Crystal, Symmetry, Theory, Remark, net magnetic moment μ [Bohr magnetons per atom]
BaS₂ (barium disulfide), I4/mcm, r2SCAN, -, 0.00
TaO(PO₄) (tantalum oxyphosphate), Cc, r2SCAN, -, 0.00
PtCu, P6₃/mmc, r2SCAN, -, 0.00
NdRu2B2, Fddd, r2SCAN, 4f moments left out, 0.00
CsLiO, I4/mmm, r²SCAN+U, -, 0.00
Ca₄P₂HI, R3̄m, r2SCAN, -, 0.00
KCu₃Te₂, P1̄, r2SCAN, -, 0.00
Li₃(NH₂)₂Br, Immm, HSE06+D3, -, 0.00
Na₄GeO₄ (sodium orthogermanate), I4̄, r2SCAN, -, 0.00
NaBaBO₃, C2/m, r²SCAN+rVV10, -, 0.00
La3Ge6N11, P4bm, r2SCAN, -, 0.00
Ca₂Pb₇F₁₈, P4₂/mnm, PBEsol, -, 0.00
Zn2AlSbN4, Pc, r2SCAN, -, 0.00
Ba₂ScPaO₆, Fm3̄m, r²SCAN+rVV10, -, 0.00
YBiCu₂S₄, P2/m, r2SCAN, -, 0.00
Ca₂Pd₂Hg, Immm, r2SCAN, -, 0.00